{"formula": "Cr₂NiRh₉", "sg": "#123", "xc": "DFT-r2SCAN", "mean Bader basin volume (Cr) [Å³]": 9.5, "mean Bader basin volume (Ni) [Å³]": 10.5, "mean Bader basin volume (Rh) [Å³]": 14.6}
{"formula": "BaNiScS₃", "sg": "#63", "xc": "DFT-r2SCAN", "mean Bader basin volume (Ba) [Å³]": 25.2, "mean Bader basin volume (Ni) [Å³]": 12.4, "mean Bader basin volume (Sc) [Å³]": 10.2, "mean Bader basin volume (S) [Å³]": 26.3}
{"formula": "NaLiHSiB3O8", "sg": "P21/c", "xc": "DFT-r2SCAN", "mean Bader basin volume (Na) [Å³]": 9.1, "mean Bader basin volume (Li) [Å³]": 3.0, "mean Bader basin volume (H) [Å³]": 2.1, "mean Bader basin volume (Si) [Å³]": 2.8, "mean Bader basin volume (B) [Å³]": 1.3, "mean Bader basin volume (O) [Å³]": 15.8}
{"formula": "Rb₃KBi₂O₅", "sg": "#8", "xc": "DFT-r2SCAN", "mean Bader basin volume (Rb) [Å³]": 27.2, "mean Bader basin volume (K) [Å³]": 20.7, "mean Bader basin volume (Bi) [Å³]": 30.3, "mean Bader basin volume (O) [Å³]": 19.6}
{"formula": "C₉H₉Cl₃", "sg": "#2", "xc": "r2SCAN+rVV10", "mean Bader basin volume (C) [Å³]": 9.3, "mean Bader basin volume (H) [Å³]": 6.2, "mean Bader basin volume (Cl) [Å³]": 27.2}
{"formula": "La2SbP", "sg": "P4/mmm", "xc": "r2SCAN+rVV10", "mean Bader basin volume (La) [Å³]": 23.6, "mean Bader basin volume (Sb) [Å³]": 41.3, "mean Bader basin volume (P) [Å³]": 37.1}
{"formula": "CaNiSi₂", "sg": "#194", "xc": "DFT-r2SCAN", "mean Bader basin volume (Ca) [Å³]": 14.1, "mean Bader basin volume (Ni) [Å³]": 16.3, "mean Bader basin volume (Si) [Å³]": 19.3}
{"formula": "Ni₄RuGa₅", "sg": "#123", "xc": "DFT-r2SCAN", "mean Bader basin volume (Ni) [Å³]": 12.2, "mean Bader basin volume (Ru) [Å³]": 15.8, "mean Bader basin volume (Ga) [Å³]": 11.7}